First-principles data

## IrPdZnSn (I-4m2, no. 119)
DFT-r2SCAN results
imaginary part of the interband dielectric function at 0.5 eV: 29
imaginary part of the interband dielectric function at 0.75 eV: 25
imaginary part of the interband dielectric function at 1 eV: 24
imaginary part of the interband dielectric function at 1.25 eV: 15
imaginary part of the interband dielectric function at 1.5 eV: 12
imaginary part of the interband dielectric function at 2 eV: 12

## Ni3GeS (Pmc21, no. 26)
DFT-r2SCAN results
imaginary part of the interband dielectric function at 3 eV: 10
imaginary part of the interband dielectric function at 5 eV: 6.5

## BaAu3Al4 (P4/mmm, no. 123)
DFT-r2SCAN results
imaginary part of the interband dielectric function at 3 eV: 13
imaginary part of the interband dielectric function at 5 eV: 5.3

## LaIrGa4 (Cmcm, no. 63)
DFT-r2SCAN results
imaginary part of the interband dielectric function at 0.5 eV: 59
imaginary part of the interband dielectric function at 0.75 eV: 57
imaginary part of the interband dielectric function at 1 eV: 44
imaginary part of the interband dielectric function at 1.25 eV: 35
imaginary part of the interband dielectric function at 1.5 eV: 30
imaginary part of the interband dielectric function at 2 eV: 21

## YZn2Ga (Amm2, no. 38)
DFT-r2SCAN results
imaginary part of the interband dielectric function at 3 eV: 18
imaginary part of the interband dielectric function at 5 eV: 7.3

## Zr4RhPt (Cmmm, no. 65)
DFT-r2SCAN results
imaginary part of the interband dielectric function at 0.5 eV: 39
imaginary part of the interband dielectric function at 0.75 eV: 41
imaginary part of the interband dielectric function at 1 eV: 33
imaginary part of the interband dielectric function at 1.25 eV: 36
imaginary part of the interband dielectric function at 1.5 eV: 37
imaginary part of the interband dielectric function at 2 eV: 27

## Sr4AgIn12 (Im-3m, no. 229)
DFT-r2SCAN results
imaginary part of the interband dielectric function at 3 eV: 7.0
imaginary part of the interband dielectric function at 5 eV: 5.2

## Nb2VRu3 (P4/mmm, no. 123)
DFT-r2SCAN results
imaginary part of the interband dielectric function at 0.5 eV: 132
imaginary part of the interband dielectric function at 0.75 eV: 54
imaginary part of the interband dielectric function at 1 eV: 32
imaginary part of the interband dielectric function at 1.25 eV: 34
imaginary part of the interband dielectric function at 1.5 eV: 32
imaginary part of the interband dielectric function at 2 eV: 36